Computed values

[DFT (PBEsol)] orthorhombic GaTi₂P [No. 63]: ΔH_f = -0.85 eV per atom
[DFT (r2SCAN)] tetragonal NbTa₂VC₄ [No. 123], on the lattice of TiTa2NbC4: ⟨d_NN⟩ = 2.162 Å, average distance from the V site to its 6 nearest neighbors = 2.197 Å
[MACE-MPA-0 (machine-learned potential)] orthorhombic NiIrMnNb [No. 47]: G_VRH = 104.0 GPa, polycrystalline Young's modulus (Hill) = 267.5 GPa, polycrystalline Poisson's ratio ν (Hill average) = 0.286, polycrystalline P-wave velocity = 5.405 km s⁻¹, isotropic aggregate V_S = 2.961 km s⁻¹, elastic Debye temperature θ_D = 408.3 K
[DFT (r2SCAN)] orthorhombic Cu₂SiS₂Se [No. 44]: ΔH_f = -0.50 eV per atom